tetragonal rutile tin dioxide by r2SCAN => average self-force constant of Sn 418 N/m, average self-force constant of O 241 N/m
Ca2(C2O4)Cl2·2H2O in C2/m by r2SCAN => average self-force constant of Ca 110 N/m, average self-force constant of H 262 N/m, average self-force constant of C 877 N/m, average self-force constant of O 470 N/m, average self-force constant of Cl 57 N/m